First-principles data

crystal & system & theory & remark & result \\
\hline
clean TiN(100) & tricarbonyl(1,3-cyclohexadiene)ruthenium adsorbed on a full inhibitor layer of bis(dimethylamino)dimethylsilane (bound by SiMe2(NMe2)2 → SiC4H12N* + C2H6N*; 1.1 per nm²), less one molecule per cell,, 1.78 nm² cell, gas at 10 Pa & transition-state theory on r²SCAN+rVV10 & not checked against measurements; with estimated vibrations & log10 of the equilibrium fractional coverage of the molecular (non-dissociated) precursor state at 250 °C, ignoring its reactions -4.4 \\
methyl-functionalized amorphous SiO$_2$ (model of SiOCH) with 2.8 Si-CH$_3$/nm² and 1.4 OH/nm² & (tert-butyl)(dimethylamino)dimethylsilane adsorbed, 1.45 nm² cell, gas at 10 Pa & transition-state theory on rev-vdW-DF2//r²SCAN+rVV10 & not checked against measurements; one patch of a glass that a learned potential made; the slab may have a lower form & log10 of the equilibrium fractional coverage of the molecular (non-dissociated) precursor state at 250 °C, ignoring its reactions -8.0 \\
bare Ru(0001) & (1,3-cyclohexadiene)(p-cymene)ruthenium adsorbed, 1.01 nm² cell, gas at 10 Pa & transition-state theory on r²SCAN+rVV10 & crowded by its periodic images; the adsorbed molecule has a nearly broken bond & log10 of the equilibrium fractional coverage of the molecular (non-dissociated) precursor state at 250 °C, ignoring its reactions 0.0 \\
amorphous Al2O3 with 7.2 OH per nm² & (3-aminopropyl)triethoxysilane adsorbed, 1.11 nm² cell, gas at 10 Pa & transition-state theory on HSE06-D3(BJ)//r²SCAN+rVV10 & not checked against measurements; crowded by its periodic images; one patch of a glass that a learned potential made; the slab has a lower form & log10 of the equilibrium fractional coverage of the molecular (non-dissociated) precursor state at 250 °C, ignoring its reactions 0.0 \\
a-Si$_3$N$_4$ with 4.3 NH$_2$/nm² and 4.3 NH/nm² & MoCl5 adsorbed on a full inhibitor layer of pinacolborane (bound by HBpin + H* → BC6H12O2* + H2; 1.7 per nm²), 1.16 nm² cell, gas at 10 Pa & transition-state theory on r²SCAN+rVV10 & not checked against measurements; one patch of a glass that a learned potential made; the slab has a lower form; with estimated vibrations & log10 of the equilibrium fractional coverage of the molecular (non-dissociated) precursor state at 400 °C, ignoring its reactions -6.6 \\
clean (110) surface of tungsten & MoOF4 adsorbed on a full inhibitor layer of butanethiol (bound by BuSH → C4H9* + S* + ½ H2; 2.7 per nm²), 1.48 nm² cell, gas at 10 Pa & transition-state theory on r²SCAN+rVV10 & not checked against measurements; the inhibitors move aside, over an unknown barrier; with estimated vibrations & log10 of the equilibrium fractional coverage of the molecular (non-dissociated) precursor state at 400 °C, ignoring its reactions 0.0 \\
amorphous MoO$_3$ slab with a surface OH density of 4.1 per nm², modeling the native oxide on molybdenum & MoCl5 adsorbed on a full inhibitor layer of aniline (bound by aniline + OH* → C6H6N* + H2O; 2.7 per nm²), 1.46 nm² cell, gas at 10 Pa & transition-state theory on HSE06-D3(BJ)//r²SCAN+rVV10 & not checked against measurements; one patch of a glass that a learned potential made; with estimated vibrations & log10 of the equilibrium fractional coverage of the molecular (non-dissociated) precursor state at 400 °C, ignoring its reactions -5.0 \\
amorphous Ta$_2$O$_5$ film surface with an areal OH density of 4.7/nm² & trimethoxy(propyl)silane adsorbed, 1.27 nm² cell, gas at 10 Pa & transition-state theory on ωB97M-V//r²SCAN+rVV10 & not checked against measurements; one patch of a glass that a learned potential made; the slab has a lower form & log10 of the equilibrium fractional coverage of the molecular (non-dissociated) precursor state at 250 °C, ignoring its reactions -1.7 \\